{"formula": "adsorbed NH2N on Rh(211)", "xc": "rev-vdW-DF2", "d_min(N–Rh), adsorbate N to surface Rh [Å]": 1.93, "N–N bond length in the adsorbate [Å]": 1.31, "N–H bond distance in the adsorbate [Å]": 1.02}